Within r²SCAN+rVV10//rev-vdW-DF2, the reaction Co(iPr-dad)2* → Co(iPr-dad)* + iPr-dad* on Co/Si-terminated CoSi(100) precovered with 15.4 Si per nm² (1.56 nm² cell, iPr-dad: 1,4-diisopropyl-1,4-diazabutadiene) (remark: this method puts whole depositions too far uphill; the surface itself rearranges; an adsorbed state may be short-lived; the layer rearranges into a higher form than its reference, and a lower one may exist; the layer is metastable; the slab's lower magnetic state isn't used) is found to have a Δ<sub>r</sub>E for separately adsorbed species of -3.27 eV.
The reaction O-H* + AlCl3 → O-AlCl2* + HCl (first ligand exchange) on hydroxylated monoclinic ZrO2(-111), with 2.3 terminal OH, 2.3 bridging OH and 2.3 H2O per nm² (1.33 nm² cell) was studied in RPBE//r²SCAN+rVV10 (remark: not checked against measurements), where its reaction energy from separated reactants to separated products at the most favorable site found equals -1.21 eV.
Within rev-vdW-DF2, the step in which adsorbed CHC(O)O and adsorbed O react to give adsorbed CC(O)O and adsorbed OH on Ir(100) (remark: not checked against measurements) is found to have a Δ<sub>r</sub>E for separately adsorbed species of 0.20 eV.
Within r²SCAN+rVV10//rev-vdW-DF2, the reaction AlH(CH3)2* → AlH(CH3)* + CH3* on Al-terminated γ-TiAl(110) precovered with 4.4 N(CH3)2 per nm² (1.37 nm² cell) (remark: this method puts whole depositions too far uphill; the layer rearranges into a higher form than its reference, and a lower one may exist; an adsorbed state may be short-lived; the slab's lower magnetic state isn't used) is found to have a Δ<sub>r</sub>E for separately adsorbed species of -0.88 eV.